Calculated properties

tetragonal PtAuAg2 (P4mm); DFT-PBEsol; bulk modulus K: 165 GPa
Zn7Rh2 (P-31m); DFT-PBEsol; bulk modulus K: 127 GPa